Compound, Space group, Case, Method, Work function φ [eV]
MgZr₈Pb₃C₆(112̄0), "P6₃/mcm, No. 193", -, r2SCAN, 3.6
Cr₂Zn(112̄0), "P3̄m1, No. 164", -, r2SCAN, 4.5
Li₄Pm₂TlAl(011̄8), "R3̄m, No. 166", -, r2SCAN, 3.0
Ni2Pd3, P4/nmm, (105) surface, PBEsol, 5.2
V₂Fe₄ZnSi(103), "P4/mmm, No. 123", -, r2SCAN, 4.1
Sr₄Ni₂O₇(100), "C2/m, No. 12", -, r2SCAN, 3.1
Mn₂Ir(001), "I4/mmm, No. 139", -, r2SCAN, 3.9
Tc2Al, I4/mmm, (110) surface, r2SCAN, 4.7